Calculated properties

We ran r2SCAN on cubic FeMn$_3$Co$_4$ (Im-3m, #229) and found that its density of states within about 0.4 eV of the Fermi level is 0.689 states/eV per atom, its spin polarisation near the Fermi level is 48.33 %, its highest zone-centre vibration of the computed cell is 321.0 cm⁻¹, its largest spin moment on one atom is 3.072 μB and its energy of mixing from CoFe and CoMn in the Pm-3m structure is -11.14 meV/atom. When monoclinic Pd$_8$Pt$_2$NbTa (C2/m, #12) (+3% uniaxial strain along [100]) is calculated with r2SCAN+SOC, the density of states within about 0.4 eV of the Fermi level is 0.590 states/eV per atom. We ran HISS+SOC on monoclinic Ta$_2$La$_5$O$_{12}$ (C2/m, #12) (remark: doubtful: a missing or small moment may come from starting with too little spin, or none) and found that its density of states within about 0.4 eV of the Fermi level is 0.074 states/eV per atom. We ran PBEsol on YCo (P21/m) and found that its density of states within about 0.4 eV of the Fermi level is 1.161 states/eV per atom. When monoclinic GaAl$_2$Zn$_6$V$_3$ (C2/m, #12) (at 4 GPa) is calculated with HISS, the density of states within about 0.4 eV of the Fermi level is 0.204 states/eV per atom. We ran WC on monoclinic Pt$_2$Co (C2/m, #12) and found that its density of states within about 0.4 eV of the Fermi level is 1.168 states/eV per atom, its spin polarisation near the Fermi level is -32.60 % and its largest spin moment on one atom is 1.927 μB. We ran r2SCAN on monoclinic BiCs$_4$Sb$_3$N$_4$ (Cm, #8) and found that its density of states within about 0.4 eV of the Fermi level is 0.605 states/eV per atom, its highest zone-centre vibration of the computed cell is 2035 cm⁻¹ and its energy of mixing from CsBiN and CsSbN in the C2/m structure is -0.722 meV/atom. We ran r2SCAN+SOC on orthorhombic Al$_6$CdZn$_2$W$_3$ (Fmmm, #69) and found that its density of states within about 0.4 eV of the Fermi level is 0.096 states/eV per atom and its energy of mixing from WZnAl2 and WCdAl2 in the I4/mmm structure is 13.06 meV/atom.